* intermediate of the gas-phase ligand exchange Ni(tmeda)Cl2 + AlI3 → Ni(tmeda)ClI + AlClI2, triplet, with both the old and the new bonds; tmeda: tetramethylethylenediamine: ωB97X-D3(BJ) Ni–Cl distance (bond broken in the reaction) 2.51 Å, Mayer bond order for the nickel–chlorine bond that undergoes cleavage in the reaction 0.34, Al–I distance (bond broken in the reaction) 2.53 Å, Mayer bond order for the aluminum–iodine bond that undergoes cleavage in the reaction 0.86, nickel–iodine distance for the bond that the reaction forms 2.75 Å, Ni-I MBO (bond formed on reaction) 0.46